Relaxed structures from a DFT study of C on Si's site next to S on C's site in SiC (P63mc); 4H polytype, on the C site with 4 Si at 1.88 to 1.90 Å and the Si site with 4 C at 1.88 to 1.89 Å

They can include metastable forms, forms that only their symmetry keeps from distorting, and reference structures, such as a clean host or a free molecule. Many lattices were held, and may come from another functional. Learned potentials proposed many of the starting structures, and made any amorphous part.

A supercell with the defect (80 C, 1 S and 79 Si atoms), relaxed in r2SCAN:
160
Lattice="-6.1558 10.6622 0 7.6948 -2.6655 -10.0772 -12.3116 -5.3311 0" pbc="T T T"
Si 0.081 -5.331 -10.065
Si 0.031 -0.044 -10.075
Si -7.727 2.654 -10.076
Si 1.563 2.66 -10.074
Si -0.083 5.335 -10.066
Si 1.615 -2.688 -10.036
Si 4.555 -2.673 -10.042
Si -4.788 2.532 -10.016
Si -1.364 2.531 -10.016
C -3.079 6.127 -9.787
C -3.076 5.408 -8.335
C -6.151 -5.32 -8.192
C -3.07 -5.333 -8.193
C -7.695 -2.663 -8.191
C -4.615 -2.665 -8.193
C -1.538 -2.666 -8.191
C 1.52 -2.633 -8.161
C 4.636 -2.63 -8.167
C -9.243 0 -8.188
C -6.164 -0.007 -8.19
C -3.077 -0.006 -8.194
C 0.002 0.004 -8.183
C 3.078 0.012 -8.186
C -4.63 2.65 -8.178
C -10.774 2.666 -8.191
C -7.699 2.659 -8.189
C -1.526 2.653 -8.178
C 1.543 2.668 -8.184
C -6.149 5.336 -8.191
C -0.007 5.336 -8.19
Si -4.617 -6.22 -7.571
Si -6.156 -3.55 -7.566
Si -3.073 -3.554 -7.568
Si 0.003 -3.54 -7.554
Si -7.704 -0.892 -7.555
Si -4.62 -0.89 -7.563
Si -1.535 -0.893 -7.555
Si 4.619 -0.876 -7.559
Si -9.243 1.776 -7.559
Si -3.077 1.764 -7.559
Si 3.082 1.782 -7.55
Si -7.684 4.439 -7.57
Si 1.529 4.445 -7.558
Si -4.585 4.475 -7.621
Si -1.571 4.475 -7.62
Si -3.078 7.137 -7.627
Si -0.008 7.122 -7.559
Si 1.538 -0.878 -7.545
Si -6.174 1.764 -7.54
Si 0.017 1.771 -7.537
C -7.704 -6.213 -5.667
C -6.156 -3.552 -5.67
C -3.077 -3.556 -5.672
C -9.229 -3.546 -5.652
C -10.777 -0.887 -5.663
C -7.695 -0.888 -5.657
C -4.617 -0.882 -5.672
C -1.542 -0.888 -5.657
C 1.535 -0.875 -5.652
C -12.316 1.779 -5.664
C -9.235 1.776 -5.663
C -6.156 1.771 -5.655
C -3.078 1.773 -5.669
C 0.001 1.782 -5.653
C -10.772 4.44 -5.673
C -7.682 4.434 -5.678
C -4.6 4.454 -5.709
C -1.559 4.454 -5.705
C -6.165 7.114 -5.656
C -3.086 7.124 -5.682
Si -6.168 -5.338 -5.073
Si -4.615 -2.654 -5.069
Si -4.611 2.677 -5.058
Si -1.545 2.678 -5.052
Si -9.218 5.32 -5.077
Si -6.144 5.332 -5.06
Si -0.011 5.332 -5.057
Si -3.08 5.353 -5.063
Si -1.554 7.996 -5.053
Si -9.237 -5.325 -5.034
Si -10.769 -2.66 -5.032
Si -7.686 -2.662 -5.025
Si -1.546 -2.663 -5.027
Si -9.235 -0.001 -5.036
Si -6.154 -0.006 -5.024
Si -3.079 -0.003 -5.028
Si -0.004 0.004 -5.029
Si -10.776 2.661 -5.045
Si -7.693 2.66 -5.04
Si -4.616 8.002 -5.045
C -4.615 -2.674 -3.185
C -12.316 -0.006 -3.162
C -13.859 2.662 -3.157
C -10.773 2.657 -3.151
C -7.687 2.654 -3.152
C -4.614 2.674 -3.17
C -1.541 2.667 -3.16
C -12.327 5.311 -3.178
C -9.214 5.308 -3.183
C -6.153 5.326 -3.164
C -3.082 5.334 -3.166
C -9.236 -5.332 -3.146
C -10.765 -2.666 -3.144
C -7.672 -2.666 -3.123
C -9.227 -0.006 -3.148
C -6.144 -0.017 -3.136
C -3.087 -0.012 -3.137
C -0.009 0 -3.144
C -7.718 7.998 -3.125
C -4.631 7.999 -3.149
Si -10.769 6.197 -2.734
Si -10.779 -4.446 -2.517
Si -7.699 -4.447 -2.519
Si -12.31 -1.782 -2.523
Si -9.218 -1.782 -2.512
Si -6.111 -1.792 -2.462
Si -3.119 -1.789 -2.463
Si -13.855 0.881 -2.53
Si -10.77 0.873 -2.525
Si -7.68 0.873 -2.504
Si -4.615 0.901 -2.514
Si -1.55 0.887 -2.507
Si -15.4 3.549 -2.522
Si -12.319 3.533 -2.532
Si -9.225 3.53 -2.53
Si -6.149 3.551 -2.525
Si -3.077 3.559 -2.528
Si -7.686 6.215 -2.527
Si -4.617 6.22 -2.528
Si -6.173 8.885 -2.512
C -10.786 -4.45 -0.624
C -12.296 -1.783 -0.628
C -9.181 -1.79 -0.621
C -13.853 0.868 -0.632
C -10.762 0.868 -0.629
C -7.664 0.866 -0.615
C -4.615 0.932 -0.635
C -1.56 0.89 -0.619
C -15.412 3.543 -0.625
C -12.334 3.498 -0.631
C -9.214 3.499 -0.632
C -6.151 3.556 -0.627
C -3.072 3.56 -0.63
C -13.869 6.199 -0.619
C -7.676 6.205 -0.625
C -4.614 6.219 -0.629
S -10.769 6.293 -0.591
C -6.212 8.88 -0.621
C -6.006 -1.792 -0.54
C -9.382 8.877 -0.538
Si -10.749 -2.67 -0.004
Si -12.306 -0.012 -0.006
Si -9.205 -0.009 -0.002
Si -0.031 0.001 -0.002
Si -13.884 2.626 -0.002
Si -10.77 2.634 0.001
Si -4.61 2.676 -0.002
Si -1.536 2.66 -0.006
Si -3.078 5.324 -0.004
Si -4.653 7.994 0
